First-principles data

At the transition-state theory on HSE06-D3(BJ)//r2SCAN+rVV10 level, H2 adsorbed on a-HfO2/O-Ru(EtCp)* with 6.7 OH nm⁻², formed via O-H* + Ru(EtCp)(dmpd) → O-Ru(EtCp)* + Hdmpd (1.19 nm² supercell, gas pressure 10 Pa) (remark: not checked against measurements; one patch of a glass that a learned potential made; the reference surface relaxed to a lower form) shows a log10 θeq of the intact molecule at 250 °C, neglecting reactions of -8.8. According to transition-state theory on rev-vdW-DF2//r2SCAN+rVV10, bis(ethylcyclopentadienyl)ruthenium adsorbed on a full inhibitor layer of (3-aminopropyl)triethoxysilane (bound by APTES → SiC9H22NO3* + ½ H2; 1.3 per nm²) on bare (0001) face of ruthenium (1.57 nm² supercell, gas pressure 10 Pa) (remark: not checked against measurements; with estimated vibrations) has a log10 θeq of the intact molecule at 250 °C, neglecting reactions of -7.3. According to transition-state theory on optB88-vdW//r2SCAN+rVV10, (ethylcyclopentadienyl)(pyrrolyl)ruthenium adsorbed on a full inhibitor layer of bis(dimethylamino)dimethylsilane (bound by SiMe2(NMe2)2 → SiC4H12N* + C2H6N*; 1.1 per nm²), less one molecule per cell, on TiN (100), bare (1.78 nm² supercell, gas pressure 10 Pa) (remark: not checked against measurements; with estimated vibrations) has a log10 θeq of the intact molecule at 250 °C, neglecting reactions of 0.0. According to transition-state theory on r2SCAN+rVV10, methoxo(methyl)bis(methylcyclopentadienyl)hafnium adsorbed on a full inhibitor layer of butanethiol (bound by BuSH → C4H9S* + ½ H2; 6.1 per nm²), less one molecule per cell, on bare (110) face of tungsten (1.48 nm² supercell, gas pressure 10 Pa) (remark: not checked against measurements; the reference layer relaxed to a lower form; with estimated vibrations) has a log10 θeq of the intact molecule at 250 °C, neglecting reactions of -8.8.